{"compound": "lone rhenium adatom on suspended monolayer 1H-WSe2 with one W vacancy and its entire first Se coordination shell of six atoms also vacant", "system": "adsorption site, 74-atom periodic sheet", "method": "HSE06+rVV10 on r2SCAN+rVV10 geometries", "highest occupied molecular orbital (HOMO) energy with respect to the vacuum on the atom's side of the sheet [eV]": -5.63, "lowest unoccupied level relative to vacuum on the atom side [eV]": -4.78}